DFT-r2SCAN gives the (001) surface of WRuO4 (P-421m) (5.7 Å film) a γ_surf of 1.6 J/m2.